{"formula": "the reaction CH2CHCHO* → CH2CHCO* + H* on Ru(0001)", "xc": "harmonic transition-state theory on r²SCAN+rVV10//rev-vdW-DF2", "remark": "the same calculation in rev-vdW-DF2 missed its lab check on barriers", "decadic logarithm of the forward rate coefficient in s⁻¹ at 200 °C": 12.3, "decadic logarithm of the forward rate coefficient in s⁻¹ at 300 °C": 12.4, "decadic logarithm of the forward rate coefficient in s⁻¹ at 400 °C": 12.5, "log₁₀(k_−1/s⁻¹), reverse step, per site with θ = 1 for each reacting adsorbate, T = 300 °C": 8.1, "log10 of the reaction probability per gas-surface collision at 300 °C": 0.0}